With DD-PBE0 on HSE06 geometries, we obtain for Cl on O's site next to F on O's site in alpha-Al2O3 (R-3c) (charge +1, spin 1/2, about C1 symmetry, nucleus: Cl with 4 Al at 2.17 to 2.30 Å, part of the defect, 3.86 Å from the atom with the most spin) (remark: this charge is never the stable one) a ³⁵Cl quadrupole coupling constant of 15.4 MHz and an integrated spin magnetization in the atom's Voronoi volume of 0.023 electrons.
Calculations on a Zn atom (bonded to 4 O; 3.99 Å from the defect) (the lower in shift of 2 such) at an O vacancy with one H 3.0 Å away (charge -1; as H on metal; the missing O was bonded to 1 In and 3 Zn; the metals nearest to the vacant site are Zn at 1.4 Å, Zn at 1.5 Å, In at 2.1 Å, Zn at 2.5 Å and Zn at 3.2 Å) in amorphous In-Zn-O with In:Zn = 1:3 with DFT (r2SCAN) (remark: not checked against measurements; a learned potential made the glass; it may ionize in a larger cell; metals trap two of the electrons, and in HSE06 such forms are almost never as stable as charge +1; without the cell's charged background, about 0.2 eV higher per unit of positive charge; with the core hole its sign may differ) yield a Zn 1s binding energy shift in the initial-state approximation, relative to the Zn mean in the pristine film of -0.01 eV and a change in the atom's initial-state Zn 1s binding energy on introducing the defect of 0.01 eV.